Computed values

When tetragonal Gd2AlO3N [#107] is calculated with DFT-r2SCAN, the formation energy from the elements is -3.06 eV per atom.
When the rhombohedral Ni4Ga2Ge5 (01-15) surface [#166] (spin-paired calculation) is calculated with DFT-PBEsol, the work function Φ is 4.51 eV.